Computed values

FePd (iron palladium) (R-3m) by EAM (force field) (remark: without LO-TO splitting) => highest zone-center phonon frequency 245 cm⁻¹
thorium cobalt silicide (ThCo2Si2) (I4/mmm) by MACE-MPA-0 (machine-learned potential) (remark: without LO-TO splitting) => highest zone-center phonon frequency 360 cm⁻¹
Sn2Zn2GeO8 (C2/m) by MACE-MPA-0 (machine-learned potential) (remark: without LO-TO splitting) => highest zone-center phonon frequency 648 cm⁻¹
zirconium tin sulfide (ZrSnS4) (P2/m) by PBE+D3(BJ) (remark: without LO-TO splitting) => highest zone-center phonon frequency 328 cm⁻¹
hafnium titanium nitride (HfTi2N3) (P-3m1) by SevenNet-l3i5 (machine-learned potential) (remark: without LO-TO splitting) => highest zone-center phonon frequency 543 cm⁻¹
Rb2ClI (P4/mmm) by PET-OMat-S+D3(BJ) (machine-learned potential) (remark: without LO-TO splitting) => highest zone-center phonon frequency 114 cm⁻¹
TiCrN2 (P4/mmm) by GGA-PBEsol (remark: without LO-TO splitting) => highest zone-center phonon frequency 548 cm⁻¹
InGa2Bi3 (I-4m2) by PET-OMat-S (machine-learned potential) (remark: without LO-TO splitting) => highest zone-center phonon frequency 170 cm⁻¹
InCu3O2 (R-3m) by MACE-MPA-0 (machine-learned potential) (remark: without LO-TO splitting) => highest zone-center phonon frequency 610 cm⁻¹
nickel indium antimonide (Ni2InSb) (Pmn21) by MACE-MPA-0 (machine-learned potential) (remark: without LO-TO splitting) => highest zone-center phonon frequency 205 cm⁻¹
intermetallic MoFeAl (I4mm) by GGA-PBEsol (remark: without LO-TO splitting) => highest zone-center phonon frequency 366 cm⁻¹
ordered AlAs0.5Sb0.5 (P3m1) by GGA-PBEsol (remark: without LO-TO splitting) => highest zone-center phonon frequency 354 cm⁻¹
intermetallic RhCoAl2 (P4/mmm) by GGA-PBE (remark: without LO-TO splitting) => highest zone-center phonon frequency 410 cm⁻¹
ordered PdSn0.5Ge0.5 (Pmn21) by PET-MAD-S 1.6 (machine-learned potential) (remark: without LO-TO splitting) => highest zone-center phonon frequency 214 cm⁻¹
Ta6C5Si (C2/m) by GGA-PBE (remark: without LO-TO splitting) => highest zone-center phonon frequency 623 cm⁻¹